Calculated properties

CdBiS2Cl (C2/m), neutral Bi-on-Cd antisite defect (BiCd) (next to 6 S), 30-atom cell by r²SCAN+D3(BJ) (remark: doubtful) => total magnetic moment per cell 1 μB
HfIr2Zn (Fm-3m), neutral Hf vacancy, 32-atom cell, from the pure elements by HSE06 (remark: doubtful: it includes the strain energy of another functional's geometry) => defect formation enthalpy ΔH_f 6.07 eV
MgAg3, slab cut parallel to the (0001) plane, about 7 Å thick by HSE06 => calculated electronic band gap 0.00 eV
Ag2HgSiSe2Te2 (C2) by r2SCAN => unit-cell edge length a 13.55 angstrom, lattice parameter b 6.107 angstrom, lattice parameter c 6.073 angstrom
SrPbScBiO6 (R3) by PBEsol => polycrystalline shear wave velocity 2.683 km s⁻¹, θ_D^el 370.8 K
BaGaAlTe4(100) surface (P4/nbm), 8.4 Å film by LDA (remark: doubtful: it includes the strain energy of another functional's geometry) => specific surface energy 0.34 J/m²
Ti3VIn2 (Amm2) by AM05 => electronic density of states near the Fermi level (within about 0.4 eV) 1.155 states/eV per atom, spin polarization near the Fermi level -0.56 %, highest spin moment of any atom 0.797 μB
TaMn2Si (Fm-3m), Zn-for-Si substitution (ZnSi), 1 in 8 by HSE12 => spin polarization near the Fermi level -99.99 %, total magnetic moment per cell 10 μB
In3AlP3As (Pmm2), neutral P-on-Al antisite defect (PAl), 32-atom cell, from the pure elements by PET-OMat-S (machine-learned potential) => defect formation enthalpy ΔH_f 2.59 eV
Mg4AlSn (P4/mmm) by MS-B86bl => electronic density of states near the Fermi level (within about 0.2 eV) 0.342 states/eV per atom
MnS2O6F2 (P-3), free-standing 2D crystal, 2 layers by HISS => m_e* 0.61 mₑ
Mg2Sc2Pt3(10-11) surface (R-3m), 11.6 Å film by r2SCAN => mean nearest-neighbour distance 2.630 angstrom, z_max − z_min of the slab's atomic positions 10.50 angstrom, minimum atomic pair distance r_min 2.538 angstrom
W5Ta2Mo2 (Immm) by r2SCAN => electronic density of states near the Fermi level (within about 0.4 eV) 0.364 states/eV per atom, E_mix (ref. W5Mo4 and W5Ta4, both I4/mmm) -78.58 meV per atom
Sn4S7Te (Pm), neutral Sn vacancy (site 4 of 4), 24-atom cell, from the pure elements by OFR2 (remark: doubtful: it includes the strain energy of another functional's geometry) => defect formation enthalpy ΔH_f 3.41 eV
BaCu2Si(11-20) surface (P63/mmc), 10.3 Å film by HSE06 => workfunction 2.82 eV
TiNb3NiCu3 (Pmm2) by r2SCAN => volume per atom 14.7 Å3/atom